Calculated properties

FeSi5 (I4/mcm), (001)-plane biaxial strain: -3% by r2SCAN+rVV10 -> DOS within ~0.4 eV of EF 0.457 states/eV per atom, E(ε) − E(0) 25.93 meV/atom, ⟨σ∥⟩ (tension positive) -11.29 GPa
SrTi2HfO6 (P-6m2) by DFT-PBEsol -> volume per atom 13.2 Å³/atom
CsPH (C2/m) by DFT-r2SCAN -> conduction-band effective mass 0.75 m0
cyclodecasulfur (S) by SOGGA -> directionally averaged hole effective mass (harmonic mean) 1.851 m0